Relaxed structures from a DFT study of Mg on Al's site next to N on O's site in Al2O3 (R-3c)

They can include metastable forms, forms that only their symmetry keeps from distorting, and reference structures, such as a clean host or a free molecule. Many lattices were held, and may come from another functional. Learned potentials proposed many of the starting structures, and made any amorphous part.

A supercell with the defect (75 Al, 1 Mg, 1 N and 113 O atoms, charge -1, net moment 1 μB), relaxed in HSE06:
190
Lattice="4.7596 10.9917 -4.3321 7.1393 -9.6178 -4.3321 -11.8989 -1.374 -4.3321" pbc="T T T"
Al -0.003 -0.015 -11.084
Al 0.001 -2.755 -10.598
Al -2.376 1.365 -10.584
Al 2.384 1.375 -10.595
O -0.916 -4.143 -9.775
O -3.102 -2.873 -9.764
O 1.656 -2.862 -9.754
O -0.709 -1.273 -9.797
O 4.036 -1.26 -9.75
O 1.477 -0.003 -9.757
O -0.71 1.278 -9.778
O 1.655 2.857 -9.75
O -3.111 -5.392 -9.75
O -3.297 -0.004 -9.748
O 6.218 0.003 -9.746
O 4.033 1.265 -9.749
O -3.107 2.855 -9.745
O -0.925 4.121 -9.747
O -3.117 5.376 -9.745
Al -4.759 -5.499 -8.902
Al -0.002 -5.494 -8.905
Al -2.361 -1.401 -8.858
Al 2.392 -1.381 -8.905
Al 7.14 -1.374 -8.903
Al -4.76 2.743 -8.899
Al 0 2.751 -8.901
Al 4.759 2.751 -8.903
Al -2.392 6.864 -8.906
Al 0.056 0.014 -8.457
Al -4.76 -8.249 -8.423
Al -2.378 -4.128 -8.43
Al 2.376 -4.12 -8.42
Al -4.748 -0.014 -8.416
Al 4.766 0.003 -8.424
Al 9.52 -0.003 -8.428
Al -2.38 4.121 -8.418
Al 2.379 4.12 -8.424
Al -4.757 8.245 -8.43
N -1.63 -0.02 -7.68
O -3.834 -9.625 -7.588
O -6.413 -8.357 -7.584
O -1.653 -8.356 -7.582
O -4.033 -6.769 -7.581
O 0.725 -6.754 -7.578
O -6.223 -5.506 -7.586
O -1.46 -5.505 -7.585
O 3.3 -5.486 -7.571
O -4.037 -4.254 -7.587
O 0.729 -4.232 -7.581
O 5.492 -4.232 -7.578
O -1.617 -2.68 -7.639
O -6.423 -2.642 -7.58
O 3.121 -2.637 -7.587
O 7.869 -2.638 -7.584
O -3.91 -1.417 -7.641
O 0.948 -1.375 -7.594
O 5.684 -1.375 -7.585
O 10.444 -1.382 -7.599
O -6.416 -0.109 -7.584
O 3.121 -0.11 -7.582
O 7.87 -0.112 -7.585
O -4.049 1.501 -7.575
O 0.766 1.509 -7.594
O 5.492 1.491 -7.584
O 10.247 1.486 -7.592
O 8.062 2.746 -7.579
O -6.226 2.754 -7.579
O -1.452 2.771 -7.57
O 3.311 2.753 -7.581
O -4.036 4.017 -7.584
O 0.733 4.016 -7.579
O 5.489 4.015 -7.578
O -6.407 5.607 -7.589
O -1.657 5.606 -7.574
O 3.107 5.605 -7.582
O -3.838 6.871 -7.583
O 0.913 6.854 -7.552
O -6.402 8.129 -7.6
O -1.652 8.13 -7.579
O -4.026 9.73 -7.584
Al -7.14 -6.875 -6.735
Al -2.384 -6.871 -6.737
Al 2.372 -6.859 -6.727
Al -4.755 -2.754 -6.74
Al -0.023 -2.726 -6.748
Al 4.764 -2.746 -6.736
Al 9.522 -2.747 -6.741
Al -7.139 1.374 -6.738
Al -2.396 1.391 -6.696
Al 2.392 1.377 -6.738
Al 7.141 1.371 -6.732
Al -4.758 5.498 -6.738
Al -0.004 5.49 -6.73
Al 4.758 5.501 -6.742
Al -2.376 9.618 -6.74
Al 2.381 -9.61 -6.256
Al -4.766 -5.494 -6.255
Al -0.005 -5.484 -6.26
Al 4.76 -5.497 -6.254
Al -7.135 -1.375 -6.26
Al 2.378 -1.378 -6.258
Al 7.146 -1.372 -6.253
Al -9.521 2.747 -6.258
Al 0.003 2.745 -6.26
Al -4.762 2.752 -6.253
Al 4.767 2.751 -6.256
Al -2.376 6.872 -6.259
Al 2.373 6.869 -6.262
Al 7.137 6.867 -6.26
Mg -2.435 -1.382 -6.183
O 4.031 -9.729 -5.414
O 1.647 -8.129 -5.404
O 6.411 -8.134 -5.417
O -0.921 -6.868 -5.415
O 3.837 -6.865 -5.404
O -3.113 -5.625 -5.413
O 1.648 -5.609 -5.412
O 6.412 -5.61 -5.415
O -5.534 -4.034 -5.422
O -0.735 -4.011 -5.415
O 4.037 -4.012 -5.412
O -3.392 -2.854 -5.375
O 1.486 -2.766 -5.421
O -8.067 -2.746 -5.414
O 6.219 -2.748 -5.416
O -10.247 -1.484 -5.415
O -5.498 -1.482 -5.409
O -0.628 -1.486 -5.406
O 4.032 -1.487 -5.417
O -7.871 0.111 -5.417
O 1.666 0.12 -5.417
O 6.395 0.114 -5.441
O -3.158 0.231 -5.356
O -10.441 1.372 -5.416
O -5.699 1.386 -5.408
O -0.913 1.393 -5.395
O 3.843 1.38 -5.415
O -7.874 2.636 -5.414
O 1.657 2.641 -5.414
O 6.412 2.637 -5.415
O -3.113 2.687 -5.411
O -5.489 4.237 -5.414
O -0.722 4.238 -5.408
O 4.031 4.234 -5.416
O -3.301 5.505 -5.413
O 1.461 5.494 -5.406
O 6.216 5.493 -5.416
O -0.731 6.758 -5.409
O 4.03 6.757 -5.421
O 1.65 8.356 -5.416
O 6.413 8.351 -5.418
O 3.837 9.616 -5.42
Al 4.759 -8.245 -4.57
Al -2.391 -4.13 -4.575
Al 2.383 -4.124 -4.574
Al -9.519 -0.002 -4.576
Al -4.769 0.01 -4.568
Al 0.005 0.002 -4.582
Al 4.763 -0.001 -4.574
Al -2.377 4.137 -4.568
Al 2.382 4.122 -4.571
Al 4.761 8.244 -4.58
Al 2.379 -6.873 -4.086
Al -4.76 -2.767 -4.097
Al 4.76 -2.75 -4.089
Al 0.008 -2.733 -4.109
Al -7.143 1.38 -4.092
Al -2.4 1.38 -4.079
Al 2.382 1.374 -4.093
Al 0.005 5.496 -4.089
Al 4.759 5.496 -4.094
O 0.922 -4.119 -3.252
O -1.654 -2.858 -3.256
O 3.302 0.001 -3.25
O 3.106 5.381 -3.255
O 3.107 -5.387 -3.247
O 3.112 -2.864 -3.245
O -4.037 -1.26 -3.246
O 0.741 -1.26 -3.234
O -6.222 0.006 -3.246
O -1.456 0.001 -3.246
O -4.045 1.281 -3.212
O 0.733 1.264 -3.247
O -1.656 2.864 -3.24
O 3.108 2.86 -3.248
O 0.921 4.119 -3.246
Al -2.382 -1.374 -2.415
Al 2.384 -1.375 -2.407
Al -0.002 2.745 -2.407
Al 0.002 -0.004 -1.933
